r2SCAN+rVV10 predicts that Ca2InTe2I3 (P3m1) has an energy separation to the next band at the valence band maximum of 0.00 eV, a closest approach in energy of the next band to the lowest conduction band in the vicinity of the CBM of 2.34 eV, a smallest energy separation to the next band among states near the valence band maximum of 0.00 eV and an average in-plane electron effective mass of 0.18 m0.
r2SCAN+rVV10 predicts that zirconium nitride bromide (Pmmn) has an energy separation to the next band at the valence band maximum of 0.50 eV, a closest approach in energy of the next band to the lowest conduction band in the vicinity of the CBM of 1.31 eV, a smallest energy separation to the next band among states near the valence band maximum of 0.50 eV, a magnitude of the exchange splitting of the conduction band edge of 0.00 eV, an absolute VBM offset between spin channels of 0.00 eV and an average in-plane electron effective mass of 0.35 m0.
r2SCAN predicts that Ba4ZnTiTa2O12 (P4/mmm) has an energy separation to the next band at the valence band maximum of 0.78 eV, a closest approach in energy of the next band to the lowest conduction band in the vicinity of the CBM of 0.72 eV, a smallest energy separation to the next band among states near the valence band maximum of 0.07 eV, a magnitude of the exchange splitting of the conduction band edge of 0.00 eV and an absolute VBM offset between spin channels of 0.00 eV.
r2SCAN+rVV10 gives SrSb2S4 (R-3m) an energy separation to the next band at the valence band maximum of 1.44 eV, a closest approach in energy of the next band to the lowest conduction band in the vicinity of the CBM of 0.25 eV, a smallest energy separation to the next band among states near the valence band maximum of 0.41 eV and a mean in-plane effective mass of holes mh* of 1.51 m0.
r2SCAN predicts that BaMnAsF (P4/nmm) has an energy separation to the next band at the valence band maximum of 0.00 eV, a closest approach in energy of the next band to the lowest conduction band in the vicinity of the CBM of 0.00 eV and a smallest energy separation to the next band among states near the valence band maximum of 0.00 eV.